Computed values

| compound | system | method | remark | result |
|---|---|---|---|---|
| the transition state of the gas-phase oxidative addition RhCl(CO) + H2O → RhH(OH)Cl(CO) | triplet path | ωB97X-D3(BJ) | - | r(O–H) for the bond being broken 1.63 Å; O–H Mayer BO (bond being broken) 0.20; distance between the Rh and O atoms of the bond being made 2.02 Å; Mayer's bond order for the nascent rhodium-oxygen bond 0.72; distance between the Rh and H atoms of the bond being made 1.53 Å; Mayer's bond order for the nascent rhodium-hydrogen bond 0.75 |
| a-InGaZnO4 model prepared by cooling at 270 K/ps | O atom (bonded to 1 In and 2 Ga; 3.44 Å from the defect) at interstitial H (charge -1; as a hydroxyl; nearest metals Ga at 2.5 Å, Ga at 2.6 Å, Zn at 2.6 Å, In at 2.7 Å and Ga at 2.8 Å) | HSE06 on r2SCAN geometries | such values missed their lab check; a learned potential made the glass; it may ionize in a larger cell; metals trap two of the electrons, and in HSE06 such forms are almost never as stable as charge +1; includes a lasting rearrangement of the glass | nuclear quadrupole coupling constant C_Q of ¹⁷O 4.82 MHz |